We ran r²SCAN on Co6BSi2 (P-62m) and found that its computed band gap is 0.00 eV.

We ran PBEsol on LaPdPb (10-10) (P-62m, hexagonal) (6.7 Å slab) and found that its computed band gap is 0.00 eV.

We ran LDA on the (101) surface of Y2Sb (P4/nmm) (11.7 Å film) and found that its computed band gap is 0.00 eV.

We ran HSE06+D3 on calcium iodide (CaI2) (R-3m, rhombohedral) and found that its computed band gap is 4.70 eV. In experiments on CaI2 (P-3m1), the band gap is 6.0 eV.

We ran HSE06 on the (100) surface of InGa3Al2N6 (C2) (14.4 Å film) and found that its computed band gap is 2.78 eV.

When Hf3RhAu2Al3 (P-62m, hexagonal) is calculated with HSE06, the computed band gap is 0.00 eV.

When V2W (10-10) (P63/mmc, hexagonal) (8.5 Å slab) is calculated with r²SCAN+SOC, the computed band gap is 0.00 eV.

We ran WC on In2SnMoO8 (010) (Cmmm, orthorhombic) (10.4 Å slab) and found that its computed band gap is 0.68 eV.